DFT results

| Compound | Symmetry | Functional | Mean nearest-neighbour (NN) distance of cadmium for a coordination number of 6 [angstrom] |
|---|---|---|---|
| CdZnO2 | Pm | GGA-PBE | 2.364 |